r2SCAN meta-GGA run on theta-Al2O3 (C2/m), Ga on Al's site next to N on O's site, in its lowest form at each charge (remark: not checked against measurements) finished: relaxation volume ΔV_rel of the 0 charge state = 4.7 Å^3
DFT (PBEsol) run on 3C-SiC, Al–vacancy defect pair (Al_Si–V_Si), in the lowest form on its migration path (remark: the pair may not be bound; not checked against measurements) finished: relaxation volume at charge -1, Fermi level at the top of the valence band = -6.5 Å^3, relaxation volume ΔV_rel of the -1 charge state, Fermi energy at the conduction band edge = -5.9 Å^3